{"compound": "Cu2TlAlSe4", "space_group": "I-42m", "system": "Cd substituting for Cu, 1 in 8", "method": "HSE06", "calculated widest gap near the Fermi level [eV]": 0.724, "calculated gap between filled and empty levels [eV]": 0.000}
{"compound": "cubic Ba₂ScAuO₆", "space_group": "Fm-3m, #225", "system": "N-on-O substitution (N_O), substitution level 1/24", "method": "PBEsol", "calculated widest gap near the Fermi level [eV]": 0.474, "calculated gap between filled and empty levels [eV]": 0.000}
{"compound": "antifluorite Mg₂Ge", "lab value": "band gap 0.55 eV (polycrystal, thermal gap, extrapolated to 0 K)", "method": "HSE06", "calculated widest gap near the Fermi level [eV]": 0.531, "calculated gap between filled and empty levels [eV]": 0.531}
{"compound": "wurtzite MgSe", "space_group": "P63mc", "lab value": "MgSe (zinc blende, F-43m): band gap 4.05 eV (300 K)", "method": "sX-LDA", "calculated widest gap near the Fermi level [eV]": 3.123, "calculated gap between filled and empty levels [eV]": 3.123}